Calculated properties

With r²SCAN, we obtain for Gd_Hf in HfZrO₄ (Cmmm) a QTAIM charge of the Gd atom with the defect in the -1 charge state of 2.22 e.
With transition-state theory on rev-vdW-DF2//r2SCAN+rVV10, we obtain for the reaction O-[C3H9Si]* + HfI4 → O-HfI3* + [C3H9Si]I at a full inhibitor layer of (dimethylamino)trimethylsilane (bound by SiMe3(NMe2) + H* → SiC3H9* + C2H7N; 2.8 per nm²), less one molecule per cell, on amorphous SiO₂ surface bearing 4.1 OH groups per nm² (surface cell area 1.45 nm², p = 10 Pa) (remark: not checked against measurements; an unconfirmed saddle; one patch of a glass that a learned potential made; the slab has a lower form; with estimated vibrations) a log10 of net reaction events per site per second at 150 °C, disregarding competing reactions of -21.6, a log10 of net reaction events per site per second at 250 °C, disregarding competing reactions of -17.7 and a log10 of net reaction events per site per second at 350 °C, disregarding competing reactions of -15.1.
With ωB97M-V//ωB97X-D3(BJ), we obtain for the gas-phase dissociative electron attachment e⁻ + i-C3F7CN → CF3CFCN + CF3⁻ (parent molecule: heptafluoroisobutyronitrile) (remark: not checked against measurements) a thermodynamic threshold (T = 0 K) of 1.64 eV.
Calculations on interstitial Pd in B-Ta2O5 (C2/c) with r²SCAN yield a d_min(Pd–O), q = +4 of 1.95 Å, a d_min(Pd–O), q = +3 of 1.99 Å, a d_min(Pd–O), q = +1 of 2.03 Å and a d_min(Pd–O), q = 0 of 1.99 Å.
With harmonic transition-state theory on rev-vdW-DF2, we obtain for the reaction Rh(cod)(Cp)* + O* → Rh(cyclo[CH2CH2CHCHCH2CHCHCH])(Cp)* + OH* on Rh(111) (cod: 1,5-cyclooctadiene) (remark: this method missed its lab check on barriers; DFT didn't follow the whole path) a log10(k_f/s⁻¹) at 200 °C, per site at unit coverages of 0.0, a log10(k_f/s⁻¹) at 300 °C, per site at unit coverages of 2.2 and a log10(k_f/s⁻¹) at 400 °C, per site at unit coverages of 3.8.
With rev-vdW-DF2//r2SCAN+rVV10, we obtain for the reaction H* + H* → H2(g) (recombinative desorption) at two neighbouring rebonded atoms at a step's foot (Si-H and Ge-H) on hydrogen-passivated silicon (001) 2×1 surface having SB steps with rebonded edge atoms (lateral cell area of 4.73 nm²) (remark: r2SCAN+rVV10 missed its lab check on barriers) a reaction barrier of 1.69 eV, a backward barrier from the adsorbed products of -0.10 eV and an overall barrier height, largest energy difference between any state and a later, higher one, counting desorption of 1.87 eV.
With PBE0-D3(BJ)//ωB97X-D3(BJ), we obtain for the unimolecular gas-phase decomposition of Ru(C₄H₆)(CO)₂ to Ru(C₄H₆)(CO) + CO (ligand: butadiene) (remark: not checked against measurements) a BDE at 0 K of 1.99 eV.
With HISS, we obtain for N on O's site with added F near the interface of amorphous SiO2 on amorphous InGaZnO4 (model 2) (3.5 Å into the amorphous InGaZnO4 from interface 1) (remark: one site in one model; the glass itself may hold the carrier; includes a wider rearrangement of the stack; the same calculation in HSE06 missed its lab check) an E(+1/-2) − E_V, with E_V of amorphous InGaZnO₄ of 2.76 eV.
Calculations on the B_i–B_i defect pair in Cu (Fm-3m) (108-atom host supercell) with r²SCAN (remark: not checked against measurements; the lone B has another site of nearly the same energy; the interaction reaches far, so further shells and periodic images may matter; only an order of magnitude, with no vibrational entropy) yield a log₁₀ K_eq for the pairing reaction X + Y ⇌ XY at 100 °C (dilute limit, concentrations normalized per host atom) of 5.7 and a log₁₀ K_eq for the pairing reaction X + Y ⇌ XY at 400 °C (dilute limit, concentrations normalized per host atom) of 3.5.
With r²SCAN, we obtain for an added hydrogen atom in amorphous Ti₃₅Al₁₅N₅₀ (in one cell, at the most stable site, with nearby atoms Al 1.72, Al 1.87, Ti 2.24 Å away) (remark: a learned potential made the glass) a q_Bader(H) of -0.81 e, an approximate partial atomic volume of hydrogen of -3.0 Å^3 and a maximum host-atom displacement d_max (found for aluminum) of 0.29 Å.
With PBEsol, we obtain for Td-NbIrTe₄ (Pmn2₁) (r2SCAN-optimized geometry with lattice parameters a < b < c) (remark: without dispersion, so weakly bound layers or chains may lie too far apart) a specific Sharvin conductance, (001) plane of 0.0395 ×10¹⁵ S/m², a specific Sharvin conductance, (100) plane of 0.0893 ×10¹⁵ S/m², a specific Sharvin conductance, (010) plane of 0.0316 ×10¹⁵ S/m², a specific Sharvin conductance, (110) plane of 0.0858 ×10¹⁵ S/m², a specific Sharvin conductance, (101) plane of 0.0878 ×10¹⁵ S/m² and a specific Sharvin conductance, (011) plane of 0.0382 ×10¹⁵ S/m².
With PBE0-D3(BJ)//ωB97X-D3(BJ), we obtain for the gas-phase ion-pair formation e⁻ + SnMeCl3 → SnCl3⁻ + CH3⁺ + e⁻ (remark: not checked against measurements) a thermodynamic threshold (T = 0 K) of 8.80 eV.
Calculations on magnesium- and hafnium-codoped wurtzite AlN, with 8.33% and 8.33% of cation sites occupied, respectively (stress-free, Al₄₀Mg₄Hf₄N₄₈ SQS supercell, one configuration, monodomain) with r2SCAN+rVV10 (remark: not checked against measurements) yield a stiffness matrix element C11 of 358 GPa, a stiffness matrix element C12 of 142 GPa, a stiffness matrix element C13 of 117 GPa, a stiffness matrix element C33 of 305 GPa and a stiffness matrix element C44 of 110 GPa.
Calculations on a surface Ru atom (bonded to 9 Ru, and to W of the adsorbate; level with the adsorbate-free surface's top heavy atom; one of 2 alike) beside the adsorbed product of the step WCl4* → WCl3* + Cl* (earlier: WCl5 dissociates at its bond to Cl) on clean (0001) surface of ruthenium (adsorption density 0.99 nm⁻²) with r2SCAN+rVV10 (remark: the product may have lower forms) yield a shortest Ru–Ru bond length of 2.55 Å, a length of the longest ruthenium–ruthenium bond of 2.92 Å and a d(Ru–W_ads) of 2.43 Å.
With optB88-vdW//r2SCAN+rVV10, we obtain for the reaction AlMe2(OiPr) → AlMe2* + OiPr* (AlMe2(OiPr) = isopropoxodimethylaluminium) on bare molybdenum(110) (slab cell with a surface area of 1.12 nm²) (remark: not checked against measurements; other bonds change too) a ΔE, separated reactants → adsorbed products of -2.47 eV.
With RPBE//rev-vdW-DF2, we obtain for Cl-precovered (10.3 atoms/nm²), Si-terminated C54-TiSi₂(111) with adsorbed TiCl₄ (lateral cell area: 1.36 nm²) (remark: may include a further rebuilding of the surface; a rough estimate, and no saddle; the path's top lies elsewhere) an energy barrier for the molecule to penetrate the adlayer, relative to the gas phase of 1.90 eV.